Computed values

cubic ZnS (F-43m) with a 6.25% Ga fraction on the Zn sublattice (1.6×10²¹ cm⁻³), periodic dopants in charge state q = 0, undoped lattice parameters from r2SCAN, w/o SOC
functional: HSE06 on r2SCAN geometries
remark: not checked against measurements
magnetic moment per dopant: 1 μB
magnetic moment on Ga: 0.31 μB
magnetic moment on Ga's neighbors: 0.36 μB

4H-SiC (P63mc) with Be on 1.56% of the C sites (7.6×10²⁰ cm⁻³), periodic array of neutral dopants, site beside 4 Si (quasi-cubic), at the undoped r2SCAN lattice, site symmetry 3m, no spin-orbit coupling
functional: LAK on r2SCAN geometries
remark: not checked against measurements; another form is close in energy, and other methods may prefer it
magnetic moment per dopant: 2 μB
magnetic moment on Be: 0.41 μB
magnetic moment on Be's neighbors: 0.40 μB

SiGe (F-43m) with Mn on 3.12% of the Si sites (7.3×10²⁰ cm⁻³), ordered alloy, periodic array of neutral dopants, at the undoped r2SCAN lattice, no spin-orbit coupling
functional: HSE06 on r2SCAN geometries
remark: not checked against measurements
magnetic moment per dopant: 3 μB
magnetic moment on Mn: 4.01 μB
magnetic moment on Mn's neighbors: -0.52 μB

F-43m GaP containing 3.9×10²⁰ cm⁻³ of C_Ga defects (1.56% of Ga sites), periodic dopants in charge state q = 0, undoped lattice parameters from r2SCAN, w/o SOC
functional: TASK on r2SCAN geometries
remark: not checked against measurements
magnetic moment per dopant: 0.28 μB
magnetic moment on C: 0.05 μB
magnetic moment on C's neighbors: 0.06 μB